Computed values

B3PW91 predicts that ordered SnS0.2Se0.4Te0.4 in R3m (remark: doubtful: the cells may differ in a second way, such as a distortion that only some of them made, so their differences needn't come from the stated change) has a computed lowest direct bandgap of 0.655 eV.
PBEsol predicts that Ni2B in P63/mmc has an enthalpy of formation of -0.14 eV per atom. When Ni2B (tetragonal, I4/mcm) is measured, the formation enthalpy is -63.8 kJ/mol (298 K).
PBEsol gives Al2InNP2 in Imm2 (remark: without LO-TO splitting) a top zone-centre optical mode of 706 cm-1.
EAM (force field) gives Al3Cu2NiZr3 in P-62m a bulk modulus of 119 GPa.
r2SCAN+D3(BJ) predicts that Si2CGe in Fmm2 (-2.4% uniaxial strain along [001], other dimensions held) has a computed bandgap energy of 0.00 eV.
r2SCAN+D3(BJ)-ATM predicts that TiZr2S3H3Cl3 in Cm has an enthalpy of formation of -1.49 eV per atom.
HSE06 predicts that Ba2ZrTiO6 in Fm-3m (remark: doubtful: it includes the strain energy of another functional's geometry) has a formation energy referenced to the R3m phases of BaTiO3 and BaZrO3 of 0.877 meV per atom.
PBEsol gives InNaCs2I4 in P2/m an electron effective mass of 0.51 m_0.
HSE06+D3 predicts that ScClBr2 in C2/m has a mean atomic volume of 30.7 Å³/atom.
r2SCAN gives C15 NbCr2 in Fd-3m (-2.4% uniaxial strain along [110]) a lowest Γ-point phonon frequency excluding acoustic modes (imaginary reported as negative) of 195.2 cm-1.
PBEsol predicts that Sc2YGaN4 in R3m has a static relative permittivity of 52.8.
HSE06 gives HfTi2Ru in P4/mmm (remark: doubtful: it includes the strain energy of another functional's geometry) an enthalpy of formation of -0.41 eV per atom.